Calculated properties

| crystal | space group | method | remark | bulk modulus [GPa] | lab value |
|---|---|---|---|---|---|
| orthorhombic europium cobalt ruthenium silicide Eu2CoRu3Si4 | C222, orthorhombic | PBEsol | - | 128 | - |
| monoclinic In2Ga2SSe3 | Pm, monoclinic | PET-MAD-S 1.6+D3(BJ) (machine-learned potential) | - | 31 | - |
| orthorhombic Ca-Ni-Cu-Ag compound Ca2Ni6Cu3Ag | Imm2, orthorhombic | PET-OMat-S (machine-learned potential) | - | 111 | - |
| Zr3CoNi2Al3 | P-62m | PBEsol | - | 150 | - |
| orthorhombic yttrium iridium oxide Y3IrO7 | C2221, orthorhombic | SevenNet-l3i5 (machine-learned potential) | not the ground state | 141 | - |
| triclinic lithium cadmium indium telluride LiCdInTe3 | P1, triclinic | MACE-MPA-0 (machine-learned potential) | - | 27 | - |
| triclinic As4S3O | P1, triclinic | r²SCAN+D3(BJ) | - | 22 | - |
| monoclinic Mg-Ga-Al compound Mg2GaAl2 | P2/m, monoclinic | PET-MAD-S 1.6 (machine-learned potential) | doubtful | 54 | - |
| monoclinic zinc arsenide ZnAs4 | P21/c, monoclinic | MACE-MPA-0 (machine-learned potential) | - | 50 | - |
| Ga2Ti2O7 | P21/c | PBEsol | - | 78 | - |
| orthorhombic lead strontium oxide Pb3SrO4 | Cmmm, orthorhombic | MACE-MPA-0 (machine-learned potential) | - | 89 | - |
| tetragonal barium bismuth sulfide Ba4Bi2S | I4/mmm, tetragonal | PET-OMat-S (machine-learned potential) | - | 26 | - |
| orthorhombic Y2ScIrGa3Ge2 | Amm2, orthorhombic | PET-MAD-S 1.6 (machine-learned potential) | - | 90 | - |
| Sr2MgPd4Sb3 | P-4m2 | HSE06 | doubtful: the cell is unstable against strain in DFT | 78 | - |
| tetragonal Rb2VCl4Br2 | I4/mmm, tetragonal | PBEsol | - | 13 | - |
| Ru2Co2NiAl5 | R-3m | r2SCAN | - | 204 | - |
| ZrTiNi2InSb | Fdd2 | PET-OMat-S (machine-learned potential) | - | 116 | - |
| tetragonal zirconium titanium chromium nitride Zr2Ti4CrN7 | I4/mmm, tetragonal | PBEsol | not the ground state | 268 | - |
| cubic aluminum vanadium oxide AlVO4 | Fd-3m, cubic | PET-OMAD-S (machine-learned potential) | - | 206 | - |
| tetragonal Sc4CS3 | I4/mmm, tetragonal | PBEsol | - | 115 | - |
| triclinic MgGa2SeSTe2 | P1, triclinic | r2SCAN | - | 35 | - |
| V2WB6 | P6/mmm | PBEsol | - | 315 | - |
| CuSn4 | Ccce | PET-OMAD-S (machine-learned potential) | - | 56 | - |
| monoclinic Cd2Zn2S3Se | Cm, monoclinic | r2SCAN | - | 65 | - |
| MgZn2CdSSeTe2 | P1 | MACE-MPA-0+D3(BJ) (machine-learned potential) | - | 51 | - |
| Sc6RuGa2 | P-62m | PBEsol | - | 79 | - |
| cubic Mn-Fe-Al compound MnFeAl2 | Fm-3m, cubic | MACE-MPA-0 (machine-learned potential) | - | 105 | - |
| monoclinic V-Mo compound V9Mo2 | C2/m, monoclinic | PET-OMat-S (machine-learned potential) | - | 181 | - |
| orthorhombic Sr-Au-Al compound Sr2Au3Al | Pmm2, orthorhombic | PET-OMAD-S (machine-learned potential) | - | 53 | - |
| orthorhombic ScInSi2O7 | Imma, orthorhombic | r2SCAN | - | 264 | - |
| rock-salt TiN | Fm-3m | optPBE-vdW | - | 273 | bulk modulus = 288 GPa (rock salt (B1)) |
| cubic cesium vanadium nitride CsVN2 | Fd-3m, cubic | vdW-DF-cx | - | 112 | - |